Calculated properties

Crystal, Space group, System, Functional, Modulus of elasticity in shear [GPa], E-modulus [GPa], measured
Cs3As5O9, P31m, -, r2SCAN, 9, 22, -
TiMnSi, P-62m, -, r2SCAN, 89, 215, -
Bi2CdO6, P-31m, -, r2SCAN+rVV10, 25, 65.7, -
LaRhIn, P-62m, -, r2SCAN, 25, 68, -
KCaP, P63/mmc, -, r2SCAN, 26, 64, -
LiWS2, P21/m, -, r2SCAN, 56.6, 140, -
Gd3RhIr2Sn3, P-62m, -, r2SCAN, 42, 112, -
Ir5Pt4Pb, P4/mmm, -, PBE, 76, 207, -
AuVS2, P63/mmc, spin polarisation off, r2SCAN, 56, 145, -
Gd2ZrPt2, R-3, -, r2SCAN, 19, 53, -
VMoBe4, F-43m, -, r2SCAN, 149, 353, -
TaOF3, Immm, -, r2SCAN+rVV10, 65, 157, -
BaYCuSe3, Cmcm, -, r2SCAN+rVV10, 29, 73, -
Ba3MnO4, R-3c, -, r2SCAN+rVV10, 34, 89, -
LaPtAu, Pmma, -, r2SCAN+rVV10, 19, 54, -
ErOs2Si2, I4/mmm, -, PBE, 83.4, 216, -
K2V4O11, C2/m, -, r2SCAN+rVV10, 36, 92, -
LaMgB8, Pmmm, -, PBE, 109, 266, -
Li13Sn5, P-3m1, -, r2SCAN, 26, 61, -
Na2SiSe3, Cmc21, -, r2SCAN, 9.5, 25, -
alpha-MoSi2, -, -, r2SCAN, 196, 454, "shear modulus 191 GPa, Young's modulus 407 GPa"
Y3C4S, Immm, -, r2SCAN, 56, 145, -
PbHgTe2, Pnma, -, r2SCAN+rVV10, 12, 32, -
TaOsB, Pmma, -, PBE, 156, 401, -